When a substrate-free layer, 2.28 nm thick, parallel to the (111) plane of Mo (molybdenum) (Im-3m) (at 300 K, for charge transport in the [1-21] direction in a slab of 25 atomic planes) is calculated with PBEsol + non-self-consistent spin-orbit coupling on rescaled r2SCAN geometries (remark: not checked against measurements), the ballistic conductance per width (Fermi level shifted by -0.2 eV) is 15.8 G₀/nm, the ballistic conductance per width (Fermi level shifted by -0.1 eV) is 15.0 G₀/nm, the ballistic conductance per width (Fermi level shifted by +0.1 eV) is 13.2 G₀/nm and the ballistic conductance per width (Fermi level shifted by +0.2 eV) is 15.2 G₀/nm.
We ran PBEsol on rescaled r2SCAN geometries on a substrate-free layer, 0.77 nm thick, parallel to the (111) plane of RhAl (rhodium aluminide) (Pm-3m) (9 atomic layers, Al-terminated on both sides, T = 300 K, transport along [1-21]) (remark: not checked against measurements) and found that its ballistic conductance per width is 5.71 G₀/nm, its ballistic conductance per cross-sectional area is 0.573 ×10¹⁵ S/m², its ratio to the bulk's ballistic conductance per area is 1.31 and its ratio to the bulk's conductivity (at the same constant relaxation time) is 1.24.
When a substrate-free layer, 0.67 nm thick, parallel to the (111) plane of Ta (tantalum) (Im-3m) (at 300 K, for charge transport in the [1-21] direction in a slab of 7 atomic planes) is calculated with RPBE on rescaled r2SCAN geometries (remark: not checked against measurements; functionals differ widely on its moments), the ballistic conductance per width is 5.81 G₀/nm, the ballistic conductance per cross-sectional area is 0.667 ×10¹⁵ S/m², the ratio to the bulk's ballistic conductance per area is 0.393 and the ratio to the bulk's conductivity (at the same constant relaxation time) is 0.178.
When a substrate-free layer, 1.83 nm thick, parallel to the (100) plane of Nb (niobium) (Im-3m) (at 300 K, for charge transport in the [011] direction in a slab of 11 atomic planes) is calculated with PBEsol on rescaled r2SCAN geometries (remark: not checked against measurements), the ballistic conductance per width (Fermi level shifted by -0.2 eV) is 34.3 G₀/nm, the ballistic conductance per width (Fermi level shifted by -0.1 eV) is 31.8 G₀/nm, the ballistic conductance per width (Fermi level shifted by +0.1 eV) is 22.9 G₀/nm and the ballistic conductance per width (Fermi level shifted by +0.2 eV) is 21.2 G₀/nm.
When a substrate-free layer, 1.33 nm thick, parallel to the (111) plane of Ir (iridium) (Fm-3m) (at 300 K, for charge transport in the [1-21] direction in a slab of 6 atomic planes) is calculated with RPBE on rescaled r2SCAN geometries (remark: not checked against measurements), the ballistic conductance per width is 29.9 G₀/nm, the ballistic conductance per cross-sectional area is 1.72 ×10¹⁵ S/m², the ratio to the bulk's ballistic conductance per area is 0.870 and the ratio to the bulk's conductivity (at the same constant relaxation time) is 0.683.
We ran r2SCAN on a substrate-free layer, 0.32 nm thick, parallel to the (001) plane of RhSi (rhodium silicide) (Pnma) (atomic layers: 4, termination: Si on Rh (both faces), unrelaxed first interlayer spacing: 0.93 Å, temperature: 300 K, current direction: [010]) (remark: not checked against measurements; the relaxation wasn't fully converged; magnetic here, unlike the bulk, perhaps spuriously; functionals differ widely on its moments) and found that its ballistic conductance per width (Fermi level shifted by -0.2 eV) is 3.51 G₀/nm, its ballistic conductance per width (Fermi level shifted by -0.1 eV) is 3.15 G₀/nm, its ballistic conductance per width (Fermi level shifted by +0.1 eV) is 3.24 G₀/nm and its ballistic conductance per width (Fermi level shifted by +0.2 eV) is 3.65 G₀/nm.
We ran r2SCAN on a substrate-free layer, 0.59 nm thick, parallel to the (101) plane of MoSi2 (molybdenum disilicide) (I4/mmm) (6 atomic layers thick, terminated on each side by Si 0.99 Å above the next Mo plane before relaxation, ordered top-side F adsorption at 7.4×10¹⁴ atoms/cm², [1-1-1] transport at 300 K) (remark: not checked against measurements) and found that its ballistic conductance per width (Fermi level shifted by -0.2 eV) is 2.23 G₀/nm, its ballistic conductance per width (Fermi level shifted by -0.1 eV) is 2.61 G₀/nm, its ballistic conductance per width (Fermi level shifted by +0.1 eV) is 2.78 G₀/nm and its ballistic conductance per width (Fermi level shifted by +0.2 eV) is 2.43 G₀/nm.
When a substrate-free layer, 1.06 nm thick, parallel to the (110) plane of IrAl (Pm-3m) (5 layers of atoms, upper face decorated with ordered hydrogen adatoms (7.9 nm⁻²), J ∥ [001], T = 300 K) is calculated with PBEsol + non-self-consistent spin-orbit coupling on rescaled r2SCAN geometries (remark: not checked against measurements), the ballistic conductance per width is 8.37 G₀/nm, the ballistic conductance per cross-sectional area is 0.613 ×10¹⁵ S/m², the ratio to the bulk's ballistic conductance per area is 1.88, the ratio to the bulk's conductivity (at the same constant relaxation time) is 1.74 and the ratio to the clean film's ballistic conductance (along the same crystal direction) is 0.823.
We ran PBEsol on rescaled r2SCAN geometries on a substrate-free layer, 1.19 nm thick, parallel to the (10-10) plane of Os (osmium) (P63/mmc) (10 atomic layers, both surfaces Os-terminated and cleaved 0.79 Å above the next layer, T = 300 K, transport along [0001]) (remark: not checked against measurements; functionals differ widely on its moments) and found that its ballistic conductance per width (Fermi level shifted by -0.2 eV) is 16.4 G₀/nm, its ballistic conductance per width (Fermi level shifted by -0.1 eV) is 15.9 G₀/nm, its ballistic conductance per width (Fermi level shifted by +0.1 eV) is 15.9 G₀/nm and its ballistic conductance per width (Fermi level shifted by +0.2 eV) is 16.3 G₀/nm.
We ran r2SCAN on a free-standing 0.45 nm thick (110) film of WSi2 (I4/mmm) (2 atomic layers, 300 K, current along [1-10]) (remark: not checked against measurements) and found that its ballistic conductance per width (Fermi level shifted by -0.2 eV) is 2.61 G₀/nm, its ballistic conductance per width (Fermi level shifted by -0.1 eV) is 2.92 G₀/nm, its ballistic conductance per width (Fermi level shifted by +0.1 eV) is 4.71 G₀/nm and its ballistic conductance per width (Fermi level shifted by +0.2 eV) is 4.52 G₀/nm.
When a substrate-free layer, 0.43 nm thick, parallel to the (001) plane of TiSi2 (titanium disilicide) (Fddd) ([1-10] transport at 300 K, thickness of 2 atomic layers, lattice parameters ordered a < b < c) is calculated with r2SCAN (remark: not checked against measurements), the ballistic conductance per width (Fermi level shifted by -0.2 eV) is 3.72 G₀/nm, the ballistic conductance per width (Fermi level shifted by -0.1 eV) is 4.15 G₀/nm, the ballistic conductance per width (Fermi level shifted by +0.1 eV) is 4.40 G₀/nm and the ballistic conductance per width (Fermi level shifted by +0.2 eV) is 4.15 G₀/nm.
We ran RPBE on rescaled r2SCAN geometries on a free-standing 1.13 nm thick (11-20) film of MoP (P-6m2) (7 atomic layers, 300 K, current along [0001]) (remark: not checked against measurements; functionals differ widely on its moments; very sensitive to the Fermi level) and found that its ballistic conductance per width (Fermi level shifted by -0.2 eV) is 9.35 G₀/nm, its ballistic conductance per width (Fermi level shifted by -0.1 eV) is 7.38 G₀/nm, its ballistic conductance per width (Fermi level shifted by +0.1 eV) is 8.84 G₀/nm and its ballistic conductance per width (Fermi level shifted by +0.2 eV) is 9.27 G₀/nm.
We ran RPBE on rescaled r2SCAN geometries on a free-standing 0.62 nm thick (111) film of NiSi2 (Fm-3m) (6 atomic layers, both faces Si-terminated and cut 0.78 Å above the next Ni layer, 300 K, current along [10-1]) (remark: not checked against measurements; a slightly lower magnetic state may exist) and found that its ballistic conductance per width is 5.55 G₀/nm, its ballistic conductance per cross-sectional area is 0.680 ×10¹⁵ S/m², its ratio to the bulk's ballistic conductance per area is 1.14 and its ratio to the bulk's conductivity (at the same constant relaxation time) is 0.938.
We ran RPBE on rescaled r2SCAN geometries on a substrate-free layer, 1.05 nm thick, parallel to the (110) plane of RuAl (ruthenium aluminide) (Pm-3m) (5 layers of atoms, upper face decorated with ordered hydrogen adatoms (7.9 nm⁻²), J ∥ [001], T = 300 K) (remark: not checked against measurements; functionals differ widely on its moments) and found that its ballistic conductance per width is 13.4 G₀/nm, its ballistic conductance per cross-sectional area is 0.974 ×10¹⁵ S/m², its ratio to the bulk's ballistic conductance per area is 0.785, its ratio to the bulk's conductivity (at the same constant relaxation time) is 0.574 and its ratio to the clean film's ballistic conductance (along the same crystal direction) is 0.871.
When a free-standing 2.26 nm thick (111) film of Pt (Fm-3m) (10 atomic layers, 300 K, current along [10-1]) is calculated with PBEsol + non-self-consistent spin-orbit coupling (remark: not checked against measurements), the ballistic conductance per width (Fermi level shifted by -0.2 eV) is 46.8 G₀/nm, the ballistic conductance per width (Fermi level shifted by -0.1 eV) is 49.2 G₀/nm, the ballistic conductance per width (Fermi level shifted by +0.1 eV) is 39.5 G₀/nm and the ballistic conductance per width (Fermi level shifted by +0.2 eV) is 36.5 G₀/nm.
When a substrate-free layer, 0.76 nm thick, parallel to the (10-10) plane of TaN (tantalum nitride) (P-6m2) (Ta-terminated upper face, dissimilar lower face, 6 atomic layers, I ∥ [0001] at 300 K) is calculated with r2SCAN (remark: not checked against measurements), the ballistic conductance per width is 4.10 G₀/nm, the ballistic conductance per cross-sectional area is 0.416 ×10¹⁵ S/m², the ratio to the bulk's ballistic conductance per area is 17.6 and the ratio to the bulk's conductivity (at the same constant relaxation time) is 20.4.